| Crystal | Space group | Case | Theory | Remark | Result |
|---|---|---|---|---|---|
| the gas-phase dissociation SiS → Si + S | - | - | ωB97M-V//ωB97X-D3(BJ) | not checked against measurements | bond cleavage energy at 0 K 6.39 eV |
| a-In–Ga–Zn–O with cation ratio In:Ga:Zn = 5:1:3 | - | O atom (neighbours Zn at 1.94 Å (which has 4 O), In at 2.19 Å (6 O), In at 2.22 Å (6 O), In at 2.22 Å (6 O)), quenched structure 3, no defects, broadening of 1 eV, energy axis shifted so the ZnO peak matches experiment | LAK with a full core hole on r2SCAN geometries | such values missed their lab check; a learned potential made the glass | O K-edge absorption onset at a cross section of 0.25 Mb 531.54 eV; O K-edge XAS centroid (528–548 eV) 538.47 eV; O K-edge XAS peak position (1st of 3 peaks) 533.3 eV; energy of the 2nd of 3 maxima in the oxygen K-edge X-ray absorption spectrum 535.7 eV; energy of the 3rd of 3 peaks in the O K-edge XAS spectrum 539.0 eV |
| CoCp2 adsorbed on dried amorphous SiO2, with strained, exposed Si and 1.4 free OH per nm² | - | adsorbed as the whole molecule, 0.69 per square nanometre | HSE06-D3//r2SCAN+rVV10 | the same calculation in r2SCAN+rVV10 missed its lab check; one small patch, and a learned potential made the glass; the surface is metastable, as it has a lower form | E_ad (negative values indicate attraction to the surface) -0.87 eV |
| H loss from CH3C(CH3)N* to give CH3C(CH2)N* and H* on the Si-terminated (10-11) facet of hexagonal-phase MoSi2 | - | - | optB88-vdW//rev-vdW-DF2 | not checked against measurements | ΔE_rxn (species adsorbed separately) 0.09 eV |
| single Ir atom on unsupported pristine trigonal-prismatic (1H) monolayer MoS2 at 6% equibiaxial tensile strain | - | - | r2SCAN+rVV10 | this method missed its lab check | E_sheet + E_free atom − E_sheet+atom at the most stable site 5.11 eV; saddle-point energy for permeation relative to the free atom -3.61 eV; energy of the Ir atom at its global minimum site, bulk Ir as reference 2.48 eV; ΔE_TS for passing through the sheet (ref. bulk Ir) 3.97 eV |
| gas-phase ion-pair formation e⁻ + HfEtCl → HfEt⁺ (rearranged) + Cl⁻ + e⁻ | - | - | B2GP-PLYP-D3(BJ)//ωB97X-D3(BJ) | not checked against measurements; the spin-orbit correction may lower a closed shell slightly too much | E_th (thermochemical, 0 K) 8.06 eV |
| one Ru dopant at a first-layer Ir lattice site of the Ir(100) slab | - | - | rev-vdW-DF2 | this method missed its lab check on pure metals; the real surface reconstructs, unlike this one | E_f(Ru_Ir) with respect to solid Ru and Ir 0.12 eV; segregation energy relative to the equivalent site 3.8 Å below the surface (negative if this site is favored) 0.22 eV |
| zinc-blende SiGe | - | nickel at an interstitial site (Ni_i), atomically ordered alloy, global-minimum geometry for each charge state q | DFT (r2SCAN) | not checked against measurements | relaxation volume in charge state 0 5.7 Å3; rate of change of formation energy with (001) in-plane biaxial tensile strain at charge 0 -39 meV/%; rate of change of the formation energy with uniaxial-stress tensile strain along [110], q = 0, lowest value over orientations -28 meV/%; highest slope of formation energy vs. tensile strain among defect orientations, uniaxial stress along [110], charge 0 -10 meV/% |
| bilayer of α-In2Se3-type Ga2Se3 (fourfold side down) on α-In2Se3-type Ga2Se3 (fourfold side up) sliding from AcBbA BaAcB to AcBbA CbBaC stacking | - | sites labeled bottom to top, uppercase for anions and lowercase for cations | optB86b-vdW | not checked against measurements; sensitive to the choice of valence shells; a change to the β form may be easier than sliding | sliding barrier (out of AcBbA CbBaC stacking) 19.23 meV per unit cell; sliding barrier per area (out of AcBbA CbBaC stacking) 1.537 meV/Å²; sliding barrier (out of AcBbA BaAcB stacking) 13.03 meV per unit cell |
| Si-Si scission by HF(aq) (Si model cluster: SiF3-SiH3) | - | extra explicit waters: 3, etchant: 1 M, mechanism: associative | PBE0-D3(BJ)/SMD//B3LYP-D4 | this method missed its lab check; the change with temperature is unreliable; a lower path may exist | decadic logarithm of the Eyring–Polanyi rate per bond in s⁻¹ at 80 °C with etchant at 1 mol dm⁻³ -4.1 |
| V_O–F complex near the a-Al2O3/a-SiO2 interface | - | distance from interface 1 into the amorphous Al2O3: 0.6 Å | hybrid DFT (HSE06) | one site in one model; shallow levels aren't counted; includes a wider rearrangement of the stack | lowest-formation-energy charge state with the Fermi level at the valence band edge of amorphous Al2O3 1 e; stable charge q with the Fermi energy at the amorphous Al2O3 conduction-band edge -1 e |
| amorphous gallium-zinc oxide (1:1 Ga:Zn) | - | O atom (neighbours Zn at 1.92 Å (which has 4 O), Zn at 1.93 Å (5 O), Zn at 1.99 Å (4 O), Zn at 2.07 Å (4 O); 2.49 Å from the defect) at interstitial H (charge 0; as H on metal; nearest metals Zn at 1.7 Å, Zn at 2.4 Å, Ga at 2.6 Å, Zn at 2.9 Å and Ga at 3.0 Å) | HSE06 on r2SCAN geometries | a learned potential made the glass; this form is never the stable one in HSE06 | s-like net spin within the atom's PAW radius 0.006 electrons; p-orbital spin population in the atom's PAW sphere 0.108 electrons |
| gaseous SnMe2(NMe2)⁻ | - | singlet, anion of: (dimethylamido)dimethyltin | ωB97X-D3(BJ) | - | energy of zero-point vibrations 4.095 eV |
| gaseous RuCl2(CO) | - | name: carbonyldichlororuthenium | binary-encounter-Bethe (BEB) theory on Hartree-Fock orbitals with an ωB97M-V threshold | not checked against measurements; Hartree-Fock's electronic state may differ from DFT's | total electron-impact ionization cross section at 70 eV 12.8 Å²; total electron-impact ionization cross section at 100 eV 12.7 Å²; total electron-impact ionization cross section at 200 eV 10.3 Å²; total electron-impact ionization cross section at 500 eV 6.19 Å²; total electron-impact ionization cross section at 1000 eV 3.79 Å² |
| an adlayer of CH3C on Al-terminated Al3Ta(110) | - | 1.4 nm² cell | rev-vdW-DF2 | not checked against measurements; lies above a mixture of thinner and denser layers in rev-vdW-DF2 | E_form per adsorbate (mean, 5.0 nm⁻², reference states CH4(g), H2(g)) 2.19 eV |
| amorphous Si3N4 film surface with NH2 and NH site densities of 4.3 and 4.3 nm⁻², respectively | - | reaction N-H* + Ru(EtCp)2 → N-Ru(EtCp)* + EtCpH (Ru(EtCp)2 = bis(ethylcyclopentadienyl)ruthenium) at a full inhibitor layer of dichlorodimethylsilane (bound by SiMe2Cl2 + H* → SiC2H6Cl* + HCl; 2.6 per nm²), 1.16 nm² supercell | rev-vdW-DF2//r2SCAN+rVV10 | not checked against measurements; a higher saddle may lie on the way; an unconfirmed saddle; its edge-sharing tetrahedra may be unusually reactive; one patch of a glass that a learned potential made; the slab has a lower form | apparent activation energy relative to the separated reactants 3.41 eV; E_TS − E_IS, with the adsorbed state as initial state (IS) 4.16 eV; increase in TS energy caused by the inhibitor, relative to the uninhibited surface, each at its best site 1.78 eV |
| amorphous In-Zn oxide (In:Zn = 1:5) | - | O atom (bonded to 4 Zn; 2.56 Å from the defect) at an O vacancy holding one H (charge -1; as H on metal; the missing O was bonded to 4 Zn; nearest metals Zn at 1.8 Å, Zn at 1.9 Å, Zn at 2.1 Å, Zn at 2.7 Å and Zn at 3.1 Å) | LAK on r2SCAN geometries | such values missed their lab check; a learned potential made the glass; it may ionize in a larger cell; metals trap two of the electrons, and in HSE06 such forms are almost never as stable as charge +1 | ¹⁷O QCC (C_Q) -1.60 MHz |
| polar orthorhombic (Pca21) ZrO2 with In on 6.25% of the cation sites and compensating vacancies on 1.56% of the O sites | - | single-domain (111) epitaxial film at 0% in-plane biaxial strain, single Zr30In2O63 SQS, 1 ∥ long axis, 3 ∥ polarization defined relative to the fluorite phase | DFT (LDA) | not checked against measurements | elastic constant C44 81 GPa; elastic constant C55 82 GPa; elastic constant C66 114 GPa |
| the reaction WOF4(g) + 5/3 Si3H8(g) → WSi2(s) + 2 SiF2(g) + SiO(g) + 20/3 H2(g) | - | - | ωB97M-V with measured sublimation enthalpies and rev-vdW-DF2's formation energy of the solid | this method missed its lab check | reaction enthalpy ΔH at T = 298 K -1.70 eV |
| gas-phase electron-impact dissociative ionization e + MoCl2(OH) → MoCl(OH)⁺ + Cl + 2e | - | - | CCSD(T)//ωB97X-D3(BJ) | not checked against measurements | E_th (thermochemical, 0 K) 11.98 eV |
| amorphous In2O3 (a-In2O3) | - | In atom (bonded to 6 O; 3.84 Å from the defect) at interstitial H (charge -1; as H on metal; nearest metals In at 1.9 Å, In at 1.9 Å, In at 2.6 Å, In at 2.6 Å and In at 3.8 Å) | DFT (r2SCAN) | such values missed their lab check, which had only other elements; a learned potential made the glass; usually not the lowest form at this charge | nuclear quadrupole interaction constant C_Q(¹¹⁵In) 332 MHz; EFG tensor asymmetry 0.25 |
| antipolar orthorhombic (Pbca) HfO2 with Zr on 25% of the cation sites, with the dopants filling adjacent cation planes in turn, normal to the polar phase's c axis | - | stress-free, Hf24Zr8O64 cell | DFT (r2SCAN) | not checked against measurements | energy difference from the polar Pca2_1 phase, E − E(Pca2_1) -14.5 meV per formula unit |
| reaction W((CH3)3CN)2* + O* → W(CH3C(CH2)(CH3)N)((CH3)3CN)* + OH* on W(110) | - | - | r2SCAN+rVV10//rev-vdW-DF2 | this method puts whole depositions too far uphill; a ligand is bound by another atom than usual | ΔE_rxn (species adsorbed separately) 0.33 eV |
| gaseous MnH(CO)3⁻ | - | doublet, anion of: tricarbonylhydridomanganese | ωB97X-D3(BJ) | - | internuclear separation R(Mn–H) 1.663 angstrom; length of the shortest bond between central Mn and ligand C 1.818 angstrom; longest Mn–C distance from the central atom to a ligand 1.829 angstrom; smallest C–Mn–C bond angle 89 deg; largest ∠C–Mn–C 177 deg; C-Mn-H bond angle (min.) 91 deg |
| unimolecular decomposition of SiF(SH)(g) to Si(SH)(g) and F(g) | - | - | CCSD(T)//ωB97X-D3(BJ) | not checked against measurements | bond cleavage energy at 0 K 6.12 eV |
| dissociation of adsorbed CH2C(O)CHC(CH2)O to adsorbed CH2CCHC(CH2)O and O on Sc/Si-terminated ScSi(010) (unit cell with c < a < b) | - | - | harmonic transition-state theory on rev-vdW-DF2 | this method missed its lab check on barriers; the program warned about an electronic state | log10 k_b (s⁻¹ per site, unit coverages) at 300 °C -1.3 |
| amorphous InGaZnO4 with a low mass density of 4.75 g cm⁻³ | - | mean spectrum of 32 random O atoms, 1 eV-broadened spectrum of the pristine material, energy-calibrated to the exp. ZnO peak | LAK with a full core hole on r2SCAN geometries | such values missed their lab check; a learned potential made the glass | O K-edge absorption onset at a cross section of 0.25 Mb 531.65 eV; O K-edge XAS centroid (528–548 eV) 538.45 eV; O K-edge XAS peak position (only peak) 534.5 eV |
| corundum (alumina) | - | tungsten at an interstitial site (W_i), charge +1, spin 1/2, about Ci symmetry, nucleus: Al with 6 O at 1.83 to 1.98 Å, 3.69 Å from the atom with the most spin, mean of 2 alike | DD-PBE0 on HSE06 geometries | the sign means little, as η is near 1 | e²qQ/h of ²⁷Al 3.07 MHz |
| CoSi2 | Fm-3m | Si migration by the vacancy mechanism, self-diffusion | RPBE on r2SCAN geometries | not checked against measurements; an upper bound; activation energies built on it missed their lab check | migration barrier in all three dimensions 1.67 eV |
| TiN(111), with a full layer of O in the places of the next N, and H on one O in three | - | pentakis(dimethylamido)tantalum adsorbed, 0.93 nm² cell | rev-vdW-DF2//r2SCAN+rVV10 | not checked against measurements | adsorption energy for molecular (undissociated) adsorption, negative if favorable -0.94 eV |
| polar orthorhombic Hf0.5Zr0.5O2 (space group 29) with a cation-site Ge fraction of 3.12% | - | fully relaxed (zero stress), one Zr16Hf15GeO64 SQS realization, single ferroelectric domain, Voigt axes 1 ∥ long lattice vector and 3 ∥ P counted from fluorite | DFT (r2SCAN) | not checked against measurements | elastic constant C11 336 GPa; elastic constant C22 393 GPa; elastic constant C33 393 GPa; elastic constant C23 130 GPa; elastic constant C13 98 GPa; elastic constant C12 127 GPa |
| gaseous NEtMe | - | name: ethylmethylaminyl radical | ωB97M-V//ωB97X-D3(BJ) | not checked against measurements | vertical IP 9.26 eV; ionization energy (adiabatic, cation rearranged) 5.19 eV; VEA 0.36 eV; negative-ion vertical detachment energy 0.63 eV |